DFT results

| Formula | Method | Remark | Vacancy-mediated migration barrier of substitutional S on Ru sites along [1-210], as an S–vacancy pair [eV] | Vacancy-mediated migration barrier of substitutional S on Ru sites along [30-3-2], as an S–vacancy pair [eV] | S interstitial(cy) migration barrier along [1-210] [eV] | S interstitial(cy) migration barrier along [30-3-2] [eV] |
|---|---|---|---|---|---|---|
| boundary diffusion of S in hcp Ru along the (10-13)[1-210] symmetric tilt boundary | DFT (r2SCAN) | this method missed its lab check | 1.66 | 3.31 | 1.98 | 3.41 |